Calculated properties

r2SCAN+rVV10 gives BaSr2As4 (Fdd2, #43) a shortest As–As bond length of 2.45 Å, a distance between the nearest strontium and arsenic atoms of 3.16 Å and a distance between the nearest barium and arsenic atoms of 3.27 Å. r²SCAN predicts that LaPmO2Cl2 (P4mm, #99) has a distance between the nearest promethium and oxygen atoms of 2.34 Å, a distance between the nearest lanthanum and oxygen atoms of 2.37 Å, a distance between the nearest promethium and chlorine atoms of 3.10 Å and a distance between the nearest lanthanum and chlorine atoms of 3.16 Å. r2SCAN+rVV10 predicts that C24H38N4NiO4P2S4 (P-1, #2) has a distance between the nearest nitrogen and nickel atoms of 2.07 Å. r²SCAN gives ScMgAg (P-62m, #189) a distance between the nearest magnesium and silver atoms of 2.71 Å and a distance between the nearest scandium and silver atoms of 2.96 Å. r²SCAN predicts that KGd(SeO4)2 (P-3m1, #164) has a distance between the nearest selenium and oxygen atoms of 1.61 Å, a distance between the nearest gadolinium and oxygen atoms of 2.27 Å and a distance between the nearest potassium and oxygen atoms of 2.93 Å. r²SCAN predicts that La5Ir2Zn5 (C2/m, #12) has a distance between the nearest iridium and zinc atoms of 2.58 Å, a shortest Zn–Zn bond length of 2.70 Å, a distance between the nearest lanthanum and iridium atoms of 2.88 Å and a distance between the nearest lanthanum and zinc atoms of 3.05 Å. r²SCAN gives Pd2Zn (P-3m1) a distance between the nearest palladium and zinc atoms of 2.55 Å and a shortest Pd–Pd bond length of 2.66 Å. r2SCAN+rVV10 gives TlAgHgCl5 (C2/c, #15) a distance between the nearest silver and chlorine atoms of 2.46 Å, a distance between the nearest mercury and chlorine atoms of 2.47 Å and a distance between the nearest thallium and chlorine atoms of 3.20 Å.